Computed values

Crystal & Case & Functional & Remark & Result \\
\hline
amorphous multicomponent oxide with In, Ga and Zn cations in a mole ratio of 1:3:2 & O atom (bonded to 1 In and 2 Ga; 2.84 Å from the defect) at interstitial H (charge -1; as H on metal; nearest metals Ga at 1.8 Å, In at 1.9 Å, Ga at 3.1 Å, Ga at 3.3 Å and Ga at 3.3 Å) & HSE06 on r²SCAN geometries & such values missed their lab check; a learned potential made the glass; usually not the lowest form at this charge; includes a lasting rearrangement of the glass & NQCC C_Q for ¹⁷O 4.14 MHz \\
a-In-Ga-O (cation ratio In:Ga = 1:2) & O atom (bonded to 1 In and 3 Ga; 2.75 Å from the defect) at an O vacancy (charge +2; the missing O was bonded to 1 In and 2 Ga; nearest metals In at 2.4 Å, Ga at 2.5 Å, Ga at 2.6 Å, Ga at 2.8 Å and Ga at 3.2 Å) & LAK on r²SCAN geometries & such values missed their lab check; a learned potential made the glass; includes a lasting rearrangement of the glass & NQCC C_Q for ¹⁷O 3.62 MHz \\
a-In-Zn-O (cation ratio In:Zn = 5:1) & O atom (bonded to 3 In; 3.19 Å from the defect) at interstitial H (charge -1; as H on metal; nearest metals In at 1.9 Å, In at 2.0 Å, In at 2.9 Å, In at 3.1 Å and In at 3.3 Å) & r2SCAN meta-GGA & such values missed their lab check; a learned potential made the glass; usually not the lowest form at this charge; includes a lasting rearrangement of the glass & NQCC C_Q for ¹⁷O 5.15 MHz; quadrupole asymmetry parameter η 0.39 \\
amorphous In-Ga-Zn oxide (In:Ga:Zn = 2:3:1) & O atom (neighbours Ga at 1.86 Å (which has 4 O), In at 2.04 Å (5 O), In at 2.31 Å (5 O); 1.98 Å from the defect) at an O vacancy (charge +2; the missing O was bonded to 1 In and 2 Ga; nearest metals Ga at 2.2 Å, In at 2.2 Å, Ga at 2.8 Å, Zn at 3.0 Å and In at 3.1 Å) & HSE06 on r²SCAN geometries & such values missed their lab check; a learned potential made the glass & NQCC C_Q for ¹⁷O 6.96 MHz; quadrupole asymmetry parameter η 0.10 \\